1. tetragonal Ni8B3C (P422), (110) plane strained biaxially by -1.2%: r²SCAN cell volume per atom 8.4 A^3/atom
2. cubic Rh7Au (Fm-3m): r²SCAN cell volume per atom 14.2 A^3/atom